crystal & space group & system & functional & remark & activation energy for diffusion with a frozen-in vacancy concentration [eV] \\
\hline
V2AlC & P63/mmc & Cr migration by the vacancy mechanism, on Al's site, paired with a vacancy of Al & optB86b-vdW on r2SCAN geometries & the same calculation in r2SCAN missed its lab check & 1.05 \\